1. Pt adatom on a freestanding 2H-MoSe$_{2}$ monolayer: r2SCAN+rVV10 thermodynamically stable charge state with the Fermi level at mid-gap 0.00 e